Ga2ZnAg (Pmna, no. 53); DFT (r2SCAN); average volume per atom 17.1 Å³ per atom
ZnY2Si2 (P4/mbm, no. 127); DFT (r2SCAN); average volume per atom 20.3 Å³ per atom
Np2PbRb3O9 (P-3m1, no. 164); DFT (r2SCAN); average volume per atom 16.1 Å³ per atom
In3MgSr3 (C2/m, no. 12); DFT (r2SCAN); average volume per atom 34.1 Å³ per atom